TaMoSSe3 (P3m1), Sb substituting for S (next to 3 Mo), 1 in 6 by r2SCAN+D3(BJ) => density of electronic states g(E) within roughly 0.4 eV on either side of the Fermi level 0.471 states/eV per atom
GaAl6As7 (R3), neutral arsenic vacancy (VAs) (site 2 of 3), calculated in a cell of 56 atoms by hybrid DFT (HSE06) => computed largest energy gap near the Fermi level 1.050 eV, computed energy of the lowest unoccupied state relative to the highest occupied state 0.316 eV, net spin magnetization integrated over the cell 1 μ_B, maximum site-projected spin moment 0.214 μ_B